First-principles data

BaRh2B2 [I4/mmm] / r²SCAN / 1D u_rms(Ba) at 298 K 0.096 Å / 1D u_rms(Rh) at 298 K 0.066 Å / 1D u_rms(B) at 298 K 0.084 Å
ZrCu2P2 [P-3m1] / r²SCAN / 1D u_rms(Zr) at 298 K 0.070 Å / 1D u_rms(Cu) at 298 K 0.089 Å / 1D u_rms(P) at 298 K 0.070 Å
La2YScSe6 [P2_1/c, monoclinic] / r2SCAN+rVV10 / 1D u_rms(La) at 298 K 0.108 Å / 1D u_rms(Y) at 298 K 0.094 Å / 1D u_rms(Sc) at 298 K 0.095 Å / 1D u_rms(Se) at 298 K 0.106 Å
K2FeF5 [C2/m, monoclinic] / r2SCAN+U / 1D u_rms(K) at 298 K 0.128 Å / 1D u_rms(Fe) at 298 K 0.091 Å / 1D u_rms(F) at 298 K 0.137 Å
manganese(II) tantalate [Pbcn, orthorhombic] / r2SCAN+U / 1D u_rms(Mn) at 298 K 0.079 Å / 1D u_rms(Ta) at 298 K 0.059 Å / 1D u_rms(O) at 298 K 0.078 Å
LaScGe [I4/mmm, tetragonal] / r²SCAN / 1D u_rms(La) at 298 K 0.086 Å / 1D u_rms(Sc) at 298 K 0.098 Å / 1D u_rms(Ge) at 298 K 0.087 Å
Cs2RbF3 [I4/mmm] / r²SCAN / 1D u_rms(Cs) at 298 K 0.148 Å / 1D u_rms(Rb) at 298 K 0.160 Å / 1D u_rms(F) at 298 K 0.168 Å
LaMnSbO [P4/nmm, tetragonal] / r²SCAN / 1D u_rms(La) at 298 K 0.084 Å / 1D u_rms(Mn) at 298 K 0.100 Å / 1D u_rms(Sb) at 298 K 0.094 Å / 1D u_rms(O) at 298 K 0.089 Å